First-principles data

TaRuNiAl (F-43m) was studied in HSE06, where its V/N equals 13.9 Å³/atom.
Cr3Si-type Mo3Al was studied in MACE-MPA-0 (machine-learned potential), where its V/N equals 15.3 Å³/atom.
1T-HfTe2 (at 1.5 GPa) was studied in rVV10, where its lowest Γ-point phonon frequency excluding acoustic modes (imaginary reported as negative) equals 91.45 cm⁻¹.
ordered Sr0.8Ca0.2O (I4/m) was studied in HSEsol+SOC, where its hole eff. mass (directional harmonic avg.) equals 0.867 m_e.
TiZr2Zn3 (P4/mmm) was studied in PBEsol, where its lowest Γ-point phonon frequency excluding acoustic modes (imaginary reported as negative) equals 105.6 cm⁻¹.
Within Tersoff (force field), Si5C3 (R3m) (remark: without LO-TO splitting) is found to have a highest phonon wavenumber at q = 0 (without LO–TO splitting) of 1173 cm⁻¹.
RbCa2Cl5 (Immm) (+3.6% shear strain between [010] and [100]) was studied in r2SCAN, where its E_strain equals 0.882 meV per atom and its σ_shear equals 0.289 GPa.
V2Mn3Al (Cmmm) (+1.6% uniaxial strain along [100]) was studied in r2SCAN (remark: doubtful), where its lowest Γ-point phonon frequency excluding acoustic modes (imaginary reported as negative) equals 121.2 cm⁻¹.
Zn3Se2Te (Imm2) (+1.5% biaxial strain in the (001) plane) was studied in r2SCAN, where its length of lattice vector a equals 4.181 Å, its b lattice parameter equals 12.53 Å, its c lattice constant equals 5.700 Å, its ρ equals 5.357 g/cm3, its mean distance to the closest neighbouring atom equals 2.492 Å and its shortest center-to-vertex distance in the Zn coordination polyhedron equals 2.464 Å.
Within optPBE-vdW, MgLaGa2 (P4/mmm) is found to have a V/N of 23.9 Å³/atom.
Pb2CdSSe2 (Imm2) was studied in r2SCAN, where its formation energy equals -0.66 eV per atom.
BaZrWO6 (P312) was studied in CHGNet 0.3.0+D3(BJ) (machine-learned potential), where its elastic stiffness coefficient c44 equals 22.58 GPa, its VRH Poisson's ratio equals 0.344, its polycrystalline longitudinal sound velocity equals 4.281 km s⁻¹, its polycrystalline shear wave velocity equals 2.086 km s⁻¹ and its Debye temperature Θ_D from the average sound velocity equals 276.4 K.